Simulation summary

We ran DFT-HSE06 on N on O's site next to N on O's site in θ-Al2O3 (C2/m) (in its lowest form at each charge) (remark: its two charges lie on unlike sites or axes; not checked against measurements) and found that its defect level E(+2/0) − E$_v$, hydrostatic strain with ΔV/V₀ = -1.5% is 1.519 eV, its defect level E(+2/0) − E$_v$, hydrostatic strain with ΔV/V₀ = +1.5% is 1.581 eV, its defect level E(+2/0) − E$_v$, (001) biaxial strain of -2% is 1.728 eV, its defect level E(+2/0) − E$_v$, (001) biaxial strain of +2% is 1.402 eV, its defect level E(+2/0) − E$_v$, uniaxially stressed along [100] to -1% strain is 1.640 eV and its defect level E(+2/0) − E$_v$, uniaxially stressed along [100] to +1% strain is 1.460 eV. We ran DFT-HSE06 on Ca on Ga's site next to a vacancy of O in beta-Ga2O3 (C2/m) (in its lowest form at each charge) (remark: its two charges lie on unlike sites or axes; not checked against measurements) and found that its defect level E(+1/-1) − E$_v$, hydrostatic strain with ΔV/V₀ = -1.5% is 3.009 eV, its defect level E(+1/-1) − E$_v$, hydrostatic strain with ΔV/V₀ = +1.5% is 3.059 eV, its defect level E(+1/-1) − E$_v$, (001) biaxial strain of -2% is 2.996 eV, its defect level E(+1/-1) − E$_v$, (001) biaxial strain of +2% is 2.993 eV, its defect level E(+1/-1) − E$_v$, uniaxially stressed along [100] to -1% strain is 3.045 eV and its defect level E(+1/-1) − E$_v$, uniaxially stressed along [100] to +1% strain is 3.023 eV. When a pair made of a Na substitutional on Ca and an Y substitutional on Ca (NaCa–YCa) in cubic CaF$_2$ (in its lowest form at each charge) is calculated with DFT-HSE06 (remark: the supercell may bias an open shell's anisotropy; not checked against measurements), the defect level E(+1/0) − E$_v$, hydrostatic strain with ΔV/V₀ = -1.5% is 0.833 eV, the defect level E(+1/0) − E$_v$, hydrostatic strain with ΔV/V₀ = +1.5% is 0.857 eV, the (+1/0) transition level above the valence band maximum under -2% biaxial (001) in-plane strain, for the lowest-energy orientation is 0.816 eV, the (+1/0) transition level above the valence band maximum under +2% biaxial (001) in-plane strain, for the lowest-energy orientation is 0.848 eV, the thermodynamic transition level (+1/0) relative to the valence band maximum, uniaxial stress along [110] giving -1% strain, energetically preferred orientation is 0.841 eV and the thermodynamic transition level (+1/0) relative to the valence band maximum, uniaxial stress along [110] giving +1% strain, energetically preferred orientation is 0.845 eV. We ran DFT-HSE06 on B on Si's site next to Ga on Si's site in 4H-SiC (P63mc) (in its lowest form at each charge) (remark: not checked against measurements) and found that its defect level E(0/-1) − E$_v$, hydrostatic strain with ΔV/V₀ = -1.5% is 0.519 eV, its defect level E(0/-1) − E$_v$, hydrostatic strain with ΔV/V₀ = +1.5% is 0.549 eV, its defect level E(0/-1) − E$_v$, (001) biaxial strain of -2% is 0.488 eV, its defect level E(0/-1) − E$_v$, (001) biaxial strain of +2% is 0.483 eV, its thermodynamic transition level (0/-1) relative to the valence band maximum, uniaxial stress along [100] giving -1% strain, energetically preferred orientation is 0.513 eV and its thermodynamic transition level (0/-1) relative to the valence band maximum, uniaxial stress along [100] giving +1% strain, energetically preferred orientation is 0.507 eV. We ran DFT-HSE06 on Hf on Al's site next to Li on Al's site in wurtzite AlN (P63mc) (in its lowest form at each charge) (remark: not checked against measurements) and found that its defect level E(+1/0) − E$_v$, hydrostatic strain with ΔV/V₀ = -1.5% is 0.690 eV, its defect level E(+1/0) − E$_v$, hydrostatic strain with ΔV/V₀ = +1.5% is 0.717 eV, its defect level E(+1/0) − E$_v$, (001) biaxial strain of -2% is 0.877 eV, its defect level E(+1/0) − E$_v$, (001) biaxial strain of +2% is 0.542 eV, its thermodynamic transition level (+1/0) relative to the valence band maximum, uniaxial stress along [100] giving -1% strain, energetically preferred orientation is 0.730 eV and its thermodynamic transition level (+1/0) relative to the valence band maximum, uniaxial stress along [100] giving +1% strain, energetically preferred orientation is 0.666 eV. When Ga on Zr's site next to N on O's site in monoclinic ZrO2 (P21/c) (in its lowest form at each charge) is calculated with DFT-HSE06 (remark: the supercell may bias an open shell's anisotropy; not checked against measurements), the defect level E(+4/+3) − E$_v$, hydrostatic strain with ΔV/V₀ = -1.5% is 0.839 eV, the defect level E(+4/+3) − E$_v$, hydrostatic strain with ΔV/V₀ = +1.5% is 0.929 eV, the defect level E(+4/+3) − E$_v$, (001) biaxial strain of -2% is 0.934 eV, the defect level E(+4/+3) − E$_v$, (001) biaxial strain of +2% is 0.877 eV, the defect level E(+4/+3) − E$_v$, uniaxially stressed along [100] to -1% strain is 0.934 eV and the defect level E(+4/+3) − E$_v$, uniaxially stressed along [100] to +1% strain is 0.814 eV. We ran DFT-HSE06 on a pair made of an Al substitutional on Si and a F substitutional on O (AlSi–FO) in sinoite (Si$_2$N$_2$O) (in its lowest form at each charge) (remark: the pair may not be bound; not checked against measurements) and found that its defect level E(0/-2) − E$_v$, hydrostatic strain with ΔV/V₀ = -1.5% is 4.876 eV, its defect level E(0/-2) − E$_v$, hydrostatic strain with ΔV/V₀ = +1.5% is 4.866 eV, its defect level E(0/-2) − E$_v$, (001) biaxial strain of -2% is 4.920 eV, its defect level E(0/-2) − E$_v$, (001) biaxial strain of +2% is 4.910 eV, its defect level E(0/-2) − E$_v$, uniaxially stressed along [100] to -1% strain is 4.875 eV and its defect level E(0/-2) − E$_v$, uniaxially stressed along [100] to +1% strain is 4.850 eV.